[r2SCAN+rVV10] RhCuLaGe2 [I-4m2]: calculated bandgap energy = 0.00 eV
[DFT (PBEsol)] NiIrScMg [F-43m]: minimum optical phonon frequency ω_min at the Γ point (imaginary modes negative) = 140.9 cm-1, electron-phonon coupling constant λ = 0.086, electron mean free path at 300 K = 26.03 nm